Computed values

compound; system; method; result
[Ni(NH₃)₂(H₂O)₄]³⁺(aq); octahedral, doublet; B3LYP-D4/C-PCM with no outer waters; "O–H bond length of the H with the most positive partial charge 0.976 angstrom; zero point energy EZP 482.8 kJ mol⁻¹; coordination number of Ni 6"
aqueous [Pd(C2H4NO2)(OH)(H2O)]; "square planar, singlet, ligand bound by 1 amine N and 1 carboxyl O; ligand, in any protonation state: glycinate"; B3LYP-D4/C-PCM with no outer waters; "O–H bond length of the H with the most positive partial charge 0.973 angstrom; zero point energy EZP 287.0 kJ mol⁻¹; coordination number of Pd 4"